Calculated properties

[r²SCAN] Ga2RhMn (P4/mmm): mean net atomic charge of Mn from Bader analysis = 0.27 e, mean net atomic charge of Rh from Bader analysis = -0.70 e, mean net atomic charge of Ga from Bader analysis = 0.22 e
[r²SCAN] FeSc2Si2 (Immm): closest Fe–Si contact distance = 2.33 Å, closest Sc–Si contact distance = 2.80 Å
[r²SCAN] YbBiO4 (P2/c): CBM effective mass = 0.35 mₑ
[r²SCAN] BaMg3GeN4 (Cm): EFG Vzz (Ba) = -8.72 ×10²¹ V/m², barium electric field gradient (EFG) asymmetry parameter = 0.01, modulus of the barium nuclear quadrupole coupling e²Qq/h = 49.8 MHz, highest ν_NQR(Ba) = 24.9 MHz, EFG Vzz (Ge) = -10.4 ×10²¹ V/m², germanium electric field gradient (EFG) asymmetry parameter = 0.08
[r²SCAN] ZnMnY2C (P4/mmm): number of 2p electrons per carbon atom in filled states = 3.5, C 2p-band center vs. EF (occupied states) = -2.82 eV
[r²SCAN] RbH2PO3 (P2_1/c): CBM effective mass = 2.30 mₑ
[r²SCAN] Sc6AsTe3S2 (C2/m): mean net atomic charge of Sc from Bader analysis = 1.57 e, mean net atomic charge of As from Bader analysis = -1.96 e, mean net atomic charge of Te from Bader analysis = -1.33 e, mean net atomic charge of S from Bader analysis = -1.75 e
[r²SCAN] SrMoO4 (C2/m): crystal density = 3.61 g/cc [observed: SrMoO4 (I41/a): density = 4.662 g/cm³ (298 K)]
[r²SCAN + SOC] NaAsO3NH3 (P6_3): spin-orbit-induced spin splitting in the valence band = 9 meV, spin-orbit-induced spin splitting in the conduction band = 0.00 meV
[r²SCAN] Sr2Gd2Ge2O (I4/mmm): unscreened plasma frequency = 1.40 eV, rms Fermi velocity ⟨v_F²⟩^(1/2) = 4.80 ×10⁵ m/s, product of resistivity and mean free path = 132 ×10⁻¹⁶ Ω m², minimum plasma frequency = 0.92 eV, ωp,max = 1.59 eV, resistivity scaling figure of merit ρλ for the best axis = 109 ×10⁻¹⁶ Ω m²
[r²SCAN+rVV10] SnS (P4/nmm): energy spacing of the two uppermost valence bands = 1.47 eV
[r²SCAN] Ti2LiNa3O6 (C2/m): mean net atomic charge of Na from Bader analysis = 0.86 e, mean net atomic charge of Li from Bader analysis = 0.90 e, mean net atomic charge of Ti from Bader analysis = 2.31 e, mean net atomic charge of O from Bader analysis = -1.35 e